crystal; space group; theory; result
RaSrS2; R-3m; HSE06; "calculated smallest direct gap 3.51 eV; calculated electronic band gap E_g with SOC included 3.20 eV; calculated smallest direct gap including spin–orbit coupling (SOC) 3.40 eV"
C12H22N4O2; Fdd2; HSE06; "calculated smallest direct gap 4.04 eV; calculated electronic band gap E_g with SOC included 4.01 eV"